DFT results

## decomposition of surface-bound CH3OH to surface-bound CH3O and H on Ir(111) with 2.9 coadsorbed PF3 per nm², surface cell area 1.03 nm²
rev-vdW-DF2 results
remark: this method missed its lab check on clean surfaces' barriers; any barrier to entering the layer is left out
energy of the activated complex relative to the reactant in the gas phase: 0.05 eV

## Br transfer to the surface (MoBr4* → MoBr3* + Br*) on the Si-terminated Mo3Si(110) slab with a preadsorbed I layer of 5.9 atoms nm⁻², surface cell area 1.35 nm²
r2SCAN+rVV10//rev-vdW-DF2 results
remark: the same calculation in rev-vdW-DF2 missed its lab check on clean surfaces' barriers; any barrier to entering the layer is left out
energy of the activated complex relative to the reactant in the gas phase: 0.14 eV

## Mo(C6H6)2* → Mo(C6H6)* + C6H6* on Mo(110) precovered with 11.4 O atoms/nm², surface cell area 1.75 nm²
RPBE//rev-vdW-DF2 results
remark: the layer has a lower arrangement that the search missed; the path may rise further; only an estimate, as no saddle converged; the top lies below the separated reactants or products
energy of the activated complex relative to the reactant in the gas phase: -0.06 eV

## cyclo[CH2CH2CH2CH2CH2]* + * → cyclo[CH2CH2CH2CH2CH]* + H* on Ti5Si3(0001) (Si/Ti-terminated)
RPBE//rev-vdW-DF2 results
remark: the program warned about an electronic state
energy of the activated complex relative to the reactant in the gas phase: 0.86 eV